First-principles data

## FeKTe2(110) surface in I-42d
r2SCAN+rVV10 results
ionisation energy: 4.46 eV

## WCrF6(100) surface in P21/m
r2SCAN+U results
ionisation energy: 6.26 eV

## CdSr2As2(130) surface in Cmc21
r2SCAN+rVV10 results
ionisation energy: 3.46 eV

## gallia(10-1) surface in C2/m
r2SCAN results
ionisation energy: 6.42 eV

## La4SbO4I(001) surface in C2/m
r2SCAN results
ionisation energy: 2.98 eV

## BaNaAs(10-10) surface in P63/mmc
r2SCAN results
ionisation energy: 2.07 eV

## NaAlTe2 in C2, (101) surface
r2SCAN results
ionisation energy: 4.92 eV

## CsLiSn2 in Fd-3m, (100) surface
r2SCAN results
ionisation energy: 2.40 eV

## ZrSc6Sr7O18(11-20) surface in R-3
r2SCAN results
ionisation energy: 5.89 eV

## MnCa2BaPHF4(0001) surface in R-3m
r2SCAN results
ionisation energy: 3.26 eV

## beta-Ge3N4 in P63/m, (11-20) surface
r2SCAN results
ionisation energy: 5.44 eV

## BaLa3Y2ScHfO12 in P-1, (21-2) surface
r2SCAN results
ionisation energy: 5.61 eV